Computed values

Q: What does HSE06 give for B₃Ca₄GdO₁₀ (Cm) (r2SCAN-optimized structure) (remark: on the structure from r²SCAN)?
A: The electronic permittivity is 2.91.

Experiment gives InSe2Tl (I4/mcm) a = 8.084, c = 6.844 Å (TlSe type, 298 K, X-ray powder diffraction).
Q: What does HSEsol give for TlSe-type InSe₂Tl?
A: The lattice constant a is 8.014 Å and the lattice constant c is 6.810 Å.